PBE run on monoclinic SnGeSTe(010) surface (Cm), film thickness 4.2 Å finished: EA = 3.79 eV
PBE run on w-boron nitride(11-20) surface (P6_3mc), film thickness 6.4 Å finished: EA = 2.86 eV [measured: BN (cubic, F-43m): electron affinity -0.3 eV]